1. BaSrNb2O6 (Fm-3m): DFT (PBEsol) lattice constant a 8.102 Å
2. monoclinic Al12SbP3As8 (Cm, No. 8): DFT (PBE) formation energy -0.5 eV/atom
3. hexagonal PbHCl (P63/mmc, No. 194), V_H⁰ center, 24-atom simulation cell: DFT (r2SCAN) density of states within about 0.4 eV of the Fermi level 0.144 states/eV per atom
4. orthorhombic Cr2TiSi6(001) surface (C222, No. 21), slab thickness = 12.7 Å: rVV10 (remark: doubtful: it includes the strain energy of another functional's geometry) surface energy 2.1 J/m2